Computed values

bare (001)-oriented monoclinic WO3 surface, ordered monolayer of the phosphonic acid C11H23O3P (R-PO(OH)2 → RPO3H* + H*, R = undec-10-enyl, H* on a surface anion) by r²SCAN+rVV10 on rev-vdW-DF2 geometries (remark: not checked against measurements; a small difference, which magnifies errors; at one density or more, protons moved, so the layer isn't quite the equation's product) => energy change per molecule added on taking the packing density from 1.84 to 3.69 per nm² (negative if energy is released) -2.8 eV